1. Y4PN3 (Pm-3m): PBE (remark: doubtful: the cell and its end members may not have kept one structure) formation energy referenced to the Fm-3m phases of YN and YP 283.9 meV/atom
2. Y2PN (P4/mmm): revPBE (remark: doubtful: it includes the strain energy of another functional's geometry) formation energy referenced to the Fm-3m phases of YN and YP 320.7 meV/atom